Calculated properties

| formula | symmetry | system | method | remark | result |
|---|---|---|---|---|---|
| SiH₄* → SiH₃* + H* on Si-terminated C54-TiSi₂(111) (8.8 preadsorbed Si/nm²) | - | slab area 1.36 × 10⁻¹⁴ cm² per cell | r2SCAN+rVV10//rev-vdW-DF2 | the same calculation in rev-vdW-DF2 missed its lab check on clean surfaces' barriers; the clean surface's value is doubtful; it binds differently on the clean surface | energy of the transition state less that on the clean surface, both relative to the gas 1.06 eV |
| YAG (Al₅O₁₂Y₃) | Ia3̄d | C_Y center | r2SCAN with HSE06 band edges | such peaks were too low in GaN; this method missed its lab check on levels | emission peak if radiative (hole capture at charge 0) 1.22 eV |
| the reaction SiI2CH3* → CH3* + SiI2* on Cu(111) | - | - | rev-vdW-DF2 | the barrier may be too low, as DFT didn't follow the whole path | C-Si distance in the transition state (breaking bond) 2.86 Å; magnitude of the transition state's imaginary frequency (rigid slab) 52 cm-1; net Bader charge on the adsorbate in the transition state -0.35 e; zero-point correction to the forward barrier -0.05 eV |
| beta-N₄Si₃ | - | Mg_Si–O_N complex, charge +1, spin 1, on the N site with 3 Si at a mean 1.74 Å, about C1 symmetry, nucleus: N with 2 Si at 1.73 to 1.74 Å and 1 Mg at 2.01 Å, 3.09 Å from the atom with the most spin | HSE06 hybrid DFT | - | net p spin on the atom (in its PAW sphere) 0.458 electrons |
| dimerized Si(100)-(2×1) surface saturated with one H atom per dimer atom | - | reaction Si-H* + MoCl5 → Si-MoCl4* + HCl at a full inhibitor layer of butylphosphonic acid (bound by BuPO3H2 + H* → PC4H10O3* + H2; 5.1 per nm²), less one molecule per cell,, 1.18 nm² of surface per supercell | HSE06-D3(BJ)//r2SCAN+rVV10 | not checked against measurements; a higher saddle may lie on the way; an unconfirmed saddle | transition-state energy (relative to the separated reactants) 1.92 eV; shift of the transition-state energy by the inhibitor (inhibited less uninhibited surface, each at its best site) 2.25 eV |
| CHOH(a) → COH(a) + H(a) on Ti₅Si₃(0001)-Si/Ti | - | - | RPBE//rev-vdW-DF2 | its magnetic state may differ from rev-vdW-DF2's; the program warned about an electronic state; the saddle is mainly another motion than the bond's breaking | activation barrier from the adsorbed reactant 0.90 eV |
| bare Co(0001) | - | reaction Ru(tmm)(CO)3 → C7H5O3Ru* + H* (by C-H scission; Ru(tmm)(CO)3 = tricarbonyl(trimethylenemethane)ruthenium) at a full inhibitor layer of acetylacetone (enol) (bound by Hacac → C5H7O2* + ½ H2; 2.7 per nm²), 1.47 nm² cell | r2SCAN+rVV10 | not checked against measurements; an unconfirmed saddle; the inhibitors move aside, over an unknown barrier; the top may be a constrained point on the way into the layer | transition-state energy (relative to the separated reactants) 1.58 eV; activation barrier (from the adsorbed state) 2.12 eV; shift of the transition-state energy by the inhibitor (inhibited less uninhibited surface, each at its best site) 3.97 eV |
| melt-quenched amorphous InGaZnO₄ (quench rate 3 K/ps) | - | Ga atom (bonded to 5 O; 3.31 Å from the defect) at an O vacancy holding one H (charge +1; as H on metal; the missing O was bonded to 1 In, 1 Ga and 2 Zn; nearest metals Zn at 1.8 Å, In at 2.2 Å, Zn at 2.3 Å, Zn at 3.0 Å and Ga at 3.1 Å) | r2SCAN meta-GGA | not checked against measurements; a learned potential made the glass; without the cell's charged background, about 0.2 eV higher per unit of positive charge; with the core hole its sign may differ | initial-state Ga 1s binding-energy shift (relative to its element's mean in the defect-free film) 0.02 eV; initial-state Ga 1s binding-energy shift (relative to the same atom without the defect) -0.05 eV |